With PBE, we obtain for monoclinic HfO2 (P21/c) (remark: doubtful) a hole mass (harmonic mean over directions) of 2.663 m_e.
With GW (G₀W₀@PBE), we obtain for SnSi3Ge4 (P-43m) a computed band gap of 0.7 eV.
Calculations on IrTi3Si4 (Pm) (-0.75% strain applied along the [100] axis) with r2SCAN yield a density of states within about 0.2 eV of the Fermi level of 0.512 states/eV per atom, an energy relative to the unstrained cell of 0.630 meV/atom and a uniaxial stress, positive in tension of -1.696 GPa.
With PBEsol+D3(BJ), we obtain for Al2NP (P3m1) a shear modulus (Hill average) of 53.77 GPa, a Young's modulus (Hill average) of 139.9 GPa, an elastic constant C11 of 186.0 GPa, an elastic constant C12 of 81.77 GPa, an elastic constant C13 of 68.10 GPa and an elastic constant C33 of 249.9 GPa.
Calculations on MoWTe4 (P-6m2) with rev-vdW-DF2 yield a bulk modulus of 40 GPa.
With PET-OMat-S (machine-learned potential), we obtain for MoW2Si6 (C222) ((100)-plane biaxial strain: +2.4%, cell clamped out of plane) (remark: without LO-TO splitting) a highest zone-center phonon of 379 cm-1.
Measurements on unstrained BN (phase not stated) find a band gap of 6.4 eV (300 K, indirect). With PBE, we obtain for w-BN (P63mc) (-2.4% biaxial strain in the (0001) plane) a computed band gap of 5.0 eV.
With PBEsol, we obtain for Ni2Pd (I4/mmm) a magnetic moment of 0.6 μB/atom.
Calculations on a sheet of MnSb2F12 (+1.5% uniaxial strain in its plane, at right angles to a shortest lattice vector) with HSE03 yield a largest spin moment on one atom of 4.291 μB.
Calculations on half-Heusler BiPtDy with r2SCAN yield a largest spin moment on one atom of 4.725 μB.
With PBE, we obtain for Cd3ZnS3Se (R3m) a volume of 25 Å³/atom.
Calculations on InScN2 (R-3m) with LDA yield a lowest optical phonon at the zone centre (negative if imaginary) of 142.8 cm⁻¹.